Simulation summary

| Compound | Case | Method | Remark | Result |
|---|---|---|---|---|
| gas-phase formation of CrO₂ClI and SiH₂ClI from CrO₂Cl₂ and SiH₂I₂ via ligand exchange | - | r2SCAN-D4//ωB97X-D3(BJ) | not checked against measurements | molar reaction enthalpy ΔrH at T = 298 K -23.6 kJ mol⁻¹ |
| gas-phase ligand exchange AlH(CH3)2 + Si(CH3)3(N(CH3)2) → Al(N(CH3)2)(CH3)2 + SiH(CH3)3 | - | ωB97M-V//ωB97X-D3(BJ) | not checked against measurements | molar reaction enthalpy ΔrH at T = 298 K -38.0 kJ mol⁻¹; ΔGr at 1 bar and 100 °C -31.9 kJ mol⁻¹; ΔGr at 1 bar and 200 °C -30.5 kJ mol⁻¹; ΔGr at 1 bar and 300 °C -29.2 kJ mol⁻¹; ΔGr at 1 bar and 400 °C -27.8 kJ mol⁻¹ |
| RuF₅ + CH₃CH₂OH → Ru(CH₃CH₂O)F₄ + HF (gas-phase protonolysis) | - | PBE0-D3(BJ)//ωB97X-D3(BJ) | the same calculation in ωB97M-V missed its lab check on transition metals' reaction enthalpies | molar reaction enthalpy ΔrH at T = 298 K -78.4 kJ mol⁻¹ |
| gas-phase reaction Ru(dmpd)2 + C6H5OH → Ru(OC6H5)(dmpd) + Hdmpd | second reactant: a molecular model of a phenolic hydroxyl; surface modeled: an oxidised carbon mask, or a resist; Hdmpd: 2,4-dimethyl-1,3-pentadiene, dmpd: 2,4-dimethylpentadienyl | ωB97M-V//ωB97X-D3(BJ) | not checked against measurements | molar reaction enthalpy ΔrH at T = 298 K 129.4 kJ mol⁻¹; ΔGr at 1 bar and 100 °C 105.8 kJ mol⁻¹; ΔGr at 1 bar and 200 °C 101.0 kJ mol⁻¹; ΔGr at 1 bar and 300 °C 96.5 kJ mol⁻¹; ΔGr at 1 bar and 400 °C 92.3 kJ mol⁻¹ |
| gas-phase insertion MoHCp(CO)3 + SiF2 → Mo(SiHF2)Cp(CO)3 | - | ωB97M-V//ωB97X-D3(BJ) | this method missed its lab check on transition metals' reaction enthalpies | molar reaction enthalpy ΔrH at T = 298 K -173.5 kJ mol⁻¹; ΔGr at 1 bar and 100 °C -104.5 kJ mol⁻¹; ΔGr at 1 bar and 200 °C -85.5 kJ mol⁻¹; ΔGr at 1 bar and 300 °C -66.5 kJ mol⁻¹; ΔGr at 1 bar and 400 °C -47.6 kJ mol⁻¹ |
| MoO₂Cl₂ + CH₃CH₂OH → MoO₂(CH₃CH₂O)Cl + HCl (gas-phase protonolysis) | - | ωB97M-V//ωB97X-D3(BJ) | this method missed its lab check on transition metals' reaction enthalpies | molar reaction enthalpy ΔrH at T = 298 K -1.9 kJ mol⁻¹; ΔGr at 1 bar and 100 °C 4.7 kJ mol⁻¹; ΔGr at 1 bar and 200 °C 7.2 kJ mol⁻¹; ΔGr at 1 bar and 300 °C 9.6 kJ mol⁻¹; ΔGr at 1 bar and 400 °C 12.0 kJ mol⁻¹ |
| gas-phase protolysis Pt(CH3)(cod)Cl + HCl → Pt(cod)Cl2 + CH4 | cod: 1,5-cyclooctadiene | ωB97M-V//ωB97X-D3(BJ) | this method missed its lab check on transition metals' reaction enthalpies | molar reaction enthalpy ΔrH at T = 298 K -86.0 kJ mol⁻¹; ΔGr at 1 bar and 100 °C -80.5 kJ mol⁻¹; ΔGr at 1 bar and 200 °C -78.9 kJ mol⁻¹; ΔGr at 1 bar and 300 °C -77.0 kJ mol⁻¹; ΔGr at 1 bar and 400 °C -75.0 kJ mol⁻¹ |
| InCl₃ + CH₃CH₂OH → In(CH₃CH₂O)Cl₂ + HCl (gas-phase protonolysis) | - | CCSD(T)//ωB97X-D3(BJ) | - | molar reaction enthalpy ΔrH at T = 298 K 69.2 kJ mol⁻¹ |
| gas-phase ligand exchange Cu(hfac)(vtms) + BH3 → CuH(vtms) + BH2OC(CF3)(CHC(CF3)(O)) | hfac: hexafluoroacetylacetonate, vtms: vinyltrimethylsilane, SiC5H12 | PBE0-D3(BJ)//ωB97X-D3(BJ) | not checked against measurements | molar reaction enthalpy ΔrH at T = 298 K 19.1 kJ mol⁻¹ |
| bimolecular gas-phase insertion step SiHCl + InCl₃ → In(SiHCl₂)Cl₂ | - | CCSD(T)//ωB97X-D3(BJ) | - | molar reaction enthalpy ΔrH at T = 298 K -208.4 kJ mol⁻¹ |
| gas-phase protolysis Ti(N(CH3)2)2Cl2 + HCOOH → Ti(N(CH3)2)2(HCOO)Cl + HCl | - | PBE0-D3(BJ)//ωB97X-D3(BJ) | the same calculation in ωB97M-V missed its lab check on transition metals' reaction enthalpies | molar reaction enthalpy ΔrH at T = 298 K 20.3 kJ mol⁻¹ |
| gas-phase oxidative addition Rh(C2H4)Cp + PH3 → RhH(C2H4)(PH2)Cp | - | CCSD(T)//ωB97X-D3(BJ) | the same calculation in ωB97M-V missed its lab check on transition metals' reaction enthalpies | molar reaction enthalpy ΔrH at T = 298 K -137.3 kJ mol⁻¹ |
| gas-phase formation of HfF₃I and SiH₂FI from HfF₄ and SiH₂I₂ via ligand exchange | - | CCSD(T)//ωB97X-D3(BJ) | not checked against measurements | molar reaction enthalpy ΔrH at T = 298 K -18.6 kJ mol⁻¹ |
| gas-phase ligand exchange Ni(dmap)2 + AlH3 → NiH(dmap) + AlH2(dmap) | dmap: 1-dimethylamino-2-propoxide | PW6B95-D3(BJ)//ωB97X-D3(BJ) | not checked against measurements | molar reaction enthalpy ΔrH at T = 298 K -64.7 kJ mol⁻¹ |
| gas-phase protolysis Pt(MeCp)(CH3)2I + HI → Pt(MeCp)(CH3)I2 + CH4 | - | ωB97M-V//ωB97X-D3(BJ) | this method missed its lab check on transition metals' reaction enthalpies | molar reaction enthalpy ΔrH at T = 298 K -101.1 kJ mol⁻¹; ΔGr at 1 bar and 100 °C -96.9 kJ mol⁻¹; ΔGr at 1 bar and 200 °C -95.3 kJ mol⁻¹; ΔGr at 1 bar and 300 °C -93.4 kJ mol⁻¹; ΔGr at 1 bar and 400 °C -91.2 kJ mol⁻¹ |
| gas-phase reaction PtO → Pt + O | - | CCSD(T)//PBE0-D3(BJ) | not checked against measurements; a large T1 diagnostic; the program warned about an electronic state; spin-orbit coupling is treated only roughly; a ground state's spin is unsure | enthalpy change for the reaction at 298 K 364.4 kJ mol⁻¹ |
| the gas-phase protolysis TaH(NH2)2Cp2 + NH3 → Ta(NH2)3Cp2 + H2 | - | PBE0-D3(BJ)//ωB97X-D3(BJ) | the same calculation in ωB97M-V missed its lab check on transition metals' reaction enthalpies | molar reaction enthalpy ΔrH at T = 298 K -3.3 kJ mol⁻¹ |
| gas-phase reaction of SiF₂(CH₃)(N(CH₃)₂) with HF giving SiF₃N(CH₃)₂ and CH₄ | - | ωB97M-V//ωB97X-D3(BJ) | - | molar reaction enthalpy ΔrH at T = 298 K -143.0 kJ mol⁻¹; ΔGr at 1 bar and 100 °C -138.0 kJ mol⁻¹; ΔGr at 1 bar and 200 °C -136.4 kJ mol⁻¹; ΔGr at 1 bar and 300 °C -134.4 kJ mol⁻¹; ΔGr at 1 bar and 400 °C -132.3 kJ mol⁻¹ |
| gas-phase reaction Zn(C2H5)2 → Zn(CH3CH) + C2H6 | - | ωB97M(2)//PBE0-D3(BJ) | not checked against measurements | enthalpy change for the reaction at 298 K 259.2 kJ mol⁻¹ |
| the gas-phase ligand exchange NbH3F2 + BH3 → NbH4F + BH2F | - | r2SCAN-D4//ωB97X-D3(BJ) | not checked against measurements | molar reaction enthalpy ΔrH at T = 298 K 87.9 kJ mol⁻¹ |
| gas-phase reaction CH2CCHNH2 → CHCCHNH + H2 | - | optB88-vdW//PBE0-D3(BJ) | not checked against measurements | enthalpy change for the reaction at 298 K 118.1 kJ mol⁻¹ |
| gas-phase protolysis NiCp2 + CH3C(O)OH → Ni(CH3C(O)O)Cp + CpH | - | PBE0-D3(BJ)//ωB97X-D3(BJ) | the same calculation in ωB97M-V missed its lab check on transition metals' reaction enthalpies | molar reaction enthalpy ΔrH at T = 298 K 33.6 kJ mol⁻¹ |
| the gas-phase protolysis Ti(CH3)Cl3 + HN(CH3)2 → Ti(N(CH3)2)(CH3)Cl2 + HCl | - | ωB97M-V//ωB97X-D3(BJ) | this method missed its lab check on transition metals' reaction enthalpies | molar reaction enthalpy ΔrH at T = 298 K 46.5 kJ mol⁻¹; ΔGr at 1 bar and 100 °C 50.0 kJ mol⁻¹; ΔGr at 1 bar and 200 °C 51.2 kJ mol⁻¹; ΔGr at 1 bar and 300 °C 52.3 kJ mol⁻¹; ΔGr at 1 bar and 400 °C 53.3 kJ mol⁻¹ |
| gas-phase ligand exchange TaH3Cp2 + SiH3N(CH3)2 → TaH2(N(CH3)2)Cp2 + SiH4 | - | PBE0-D3(BJ)//ωB97X-D3(BJ) | not checked against measurements | molar reaction enthalpy ΔrH at T = 298 K 64.9 kJ mol⁻¹ |
| the gas-phase protolysis ScCp2Cl + HCOOH → Sc(HCOO)Cp2 + HCl | - | PW6B95-D3(BJ)//ωB97X-D3(BJ) | the same calculation in ωB97M-V missed its lab check on transition metals' reaction enthalpies | molar reaction enthalpy ΔrH at T = 298 K -28.9 kJ mol⁻¹ |
| bimolecular gas-phase insertion step SiF₂ + Ti(CH₃)Cl₃ → Ti(SiClF₂)(CH₃)Cl₂ | - | ωB97M-V//ωB97X-D3(BJ) | this method missed its lab check on transition metals' reaction enthalpies | molar reaction enthalpy ΔrH at T = 298 K -41.2 kJ mol⁻¹; ΔGr at 1 bar and 100 °C 19.6 kJ mol⁻¹; ΔGr at 1 bar and 200 °C 37.1 kJ mol⁻¹; ΔGr at 1 bar and 300 °C 54.6 kJ mol⁻¹; ΔGr at 1 bar and 400 °C 72.0 kJ mol⁻¹ |
| gas-phase MeCp protonolysis MeCpPtMe3 + CH₃SH → Pt(CH₃S)(CH₃)₃ + MeCpH | MeCpH: 1-methylcyclopentadiene | PBE0-D3(BJ)//ωB97X-D3(BJ) | the same calculation in ωB97M-V missed its lab check on transition metals' reaction enthalpies | molar reaction enthalpy ΔrH at T = 298 K 74.2 kJ mol⁻¹ |
| gas-phase formation of TiH₄ and AlH₂I from TiH₃I and AlH₃ via ligand exchange | - | r2SCAN-D4//ωB97X-D3(BJ) | not checked against measurements | molar reaction enthalpy ΔrH at T = 298 K 52.9 kJ mol⁻¹ |
| gas-phase oxidative addition WCp2 + SiH2Cl2 → W(SiH2Cl)Cp2Cl | - | ωB97M-V//ωB97X-D3(BJ) | this method missed its lab check on transition metals' reaction enthalpies; strong spin-orbit coupling is left out | molar reaction enthalpy ΔrH at T = 298 K -179.4 kJ mol⁻¹; ΔGr at 1 bar and 100 °C -106.2 kJ mol⁻¹; ΔGr at 1 bar and 200 °C -86.4 kJ mol⁻¹; ΔGr at 1 bar and 300 °C -66.7 kJ mol⁻¹; ΔGr at 1 bar and 400 °C -47.1 kJ mol⁻¹ |
| gas-phase ligand exchange Ru(CH₂CHCH₂)₂(cod) + Si₂H₆ ⟶ RuH(CH₂CHCH₂)(cod) + CH₂CHCH₂SiH₂SiH₃ | cod: 1,5-cyclooctadiene | PW6B95-D3(BJ)//ωB97X-D3(BJ) | not checked against measurements | molar reaction enthalpy ΔrH at T = 298 K 75.8 kJ mol⁻¹ |
| gas-phase formation of InHF₂ and SiHCl₂F from InF₃ and SiH₂Cl₂ via ligand exchange | - | r2SCAN-D4//ωB97X-D3(BJ) | not checked against measurements | molar reaction enthalpy ΔrH at T = 298 K -129.9 kJ mol⁻¹ |
| gas-phase protolysis Pt(CH3)3Cp + CH3CH2OH → Pt(CH3CH2O)(CH3)2Cp + CH4 | - | r2SCAN-D4//ωB97X-D3(BJ) | the same calculation in ωB97M-V missed its lab check on transition metals' reaction enthalpies | molar reaction enthalpy ΔrH at T = 298 K 9.4 kJ mol⁻¹ |